BaAgSi (Immm), (100) surface, 8.9 Å film | DFT-HSE06 | calculated Eg 0.00 eV
TaHf₂S₄Se₂ (No. 8) | MS0 (remark: doubtful: it includes the strain energy of another functional's geometry) | ΔHf -1.18 eV atom⁻¹
TaTiCu₃Ga (No. 38) | PET-OMat-S (machine-learned potential) | average volume per atom 14.4 A^3/atom
Ta₄AlGe (No. 97) | PET-OMAD-S (machine-learned potential) | bulk modulus B 184 GPa
AuCuSi (F-43m), (110) surface, 6.1 Å film | r2SCAN+rVV10+SOC | DOS within ~0.2 eV of EF 0.409 states/eV per atom
Mg₃Ga₂GeO₈ (No. 8), neutral V_O defect (site 1 of 8), 28 atoms/cell | DFT-PBEsol | calculated widest DOS gap near the Fermi level EF 1.619 eV | calculated HOMO-LUMO gap 1.619 eV
WCr (Pm-3m) | HSE12 | DOS within ~0.2 eV of EF 0.193 states/eV per atom | avg. Fermi velocity vF 6.889 10⁵ m/s
Na₂AcBiSe₄ (No. 10), neutral V_Na defect (site 2 of 2), 32-atom supercell, referenced to the pure elements | DFT-r2SCAN | defect formation energy 3.09 eV
AgCu9 (P4/m) | DFT-r2SCAN | DOS within ~0.4 eV of EF 0.268 states/eV per atom
Au₉CuIn₂ (No. 123), Co_Au defect (site 4 of 4), 1 in every 18 substituted | SOGGA11 (remark: doubtful) | net spin magnetic moment per cell 1.419 μ_B
YPtZnAl₂ (No. 107), neutral V_Y defect, 25 atoms/cell | DFT-PBEsol | DOS within ~0.4 eV of EF 0.495 states/eV per atom
CaAu₂In₂ (No. 139), (100)-oriented surface, d_slab = 6.5 Å | HISS | calculated Eg 0.00 eV
CaBiO₃ (No. 148) | DFT-r2SCAN | average volume per atom 15.1 A^3/atom
CsCl-type IrAl, Mg_Al defect, 1 in every 16 substituted | DFT-r2SCAN | a-axis lattice constant 2.996 Å | mean dopant–neighbour distance over the 8 closest atoms 2.635 Å | relative change in mean atomic volume 0.268 %
Ti6N2O (P-31m), (10-10) surface, 17.8 Å film | vdW-DF3-opt2 (remark: doubtful: it includes the strain energy of another functional's geometry) | surface energy σ 2.88 J m⁻²
LuH₂O₂Cl (No. 11), neutral V_O defect (site 1 of 2), 24-atom supercell, referenced to the pure elements | DFT-PBEsol | defect formation energy 4.29 eV
Sn₄AsTe₇ (No. 164), Br_Te defect (site 4 of 4), 1 in every 21 substituted | r2SCAN+rVV10 | DOS within ~0.4 eV of EF 0.386 states/eV per atom
Co₂Al₃Si (No. 227) | DFT-r2SCAN | DOS within ~0.4 eV of EF 0.318 states/eV per atom
TaVO₅ (No. 129), neutral vanadium antisite on the Ta site, 28 atoms/cell | DFT (LDA) | calculated widest DOS gap near the Fermi level EF 1.287 eV | calculated HOMO-LUMO gap 1.287 eV
La₆GeTe₅ (No. 12), Br_Te defect (site 3 of 3), 1 in every 15 substituted | DFT-PBEsol | substitutional energy 0.21 eV
GeSiC₂ (No. 160) | GFN1-xTB (tight binding) | calculated widest DOS gap near the Fermi level EF 0.718 eV | calculated HOMO-LUMO gap 0.718 eV
AlB2-type TiB2 (P6/mmm), (10-11) surface, 6.1 Å film | DFT-r2SCAN | mean NN distance 1.905 Å | vertical distance between the film's topmost and bottommost nuclei 4.543 Å | shortest interatomic distance 1.701 Å
CaScNi₂Al₄ (No. 38) | optPBE-vdW (remark: doubtful: it includes the strain energy of another functional's geometry) | ΔHf -0.57 eV atom⁻¹
CsCuF3 (I4/mcm), (100) surface, 6.5 Å film | DFT-r2SCAN | E_vac − EF 5.58 eV
SnGe₂Te₃ (No. 8), C_Ge defect (site 4 of 4), 1 in every 12 substituted | DFT-r2SCAN | substitutional energy 4.10 eV
Ca₂Pt₄SnSi₃ (No. 115), neutral V_Si defect (4-fold site), 30-atom supercell, referenced to the pure elements | DFT-r2SCAN | defect formation energy 0.42 eV
HfPtSe₂Te₂ (No. 164), S_Te defect, 1 in every 8 substituted | DFT-HSE06 | DOS within ~0.4 eV of EF 0.094 states/eV per atom
MgNiSi (P4/nmm), neutral Mg interstitial, 48-atom cell, from the pure elements | MACE-MPA-0 (machine-learned potential) (remark: doubtful: a label or description may not fit the structure that was computed) | defect formation energy 0.97 eV
CoAl₃ (No. 63), neutral Bᵢ defect, 24-atom simulation cell, Al-rich chemical potentials | DFT-HSE06 (remark: doubtful: it includes the strain energy of another functional's geometry) | defect formation energy 2.40 eV
Pb₂FeBiO₆ (No. 12), (010)-oriented surface, d_slab = 11.3 Å | DFT-HSE06 (remark: not the ground state) | calculated Eg 1.29 eV
CdZn₂SSe₂ (No. 119) | HISS | calculated lowest direct bandgap 2.555 eV
Y5Rh2Pd (Fmmm), neutral Pd-on-Rh antisite, 32-atom cell, from the pure elements | DFT-r2SCAN | defect formation energy 0.11 eV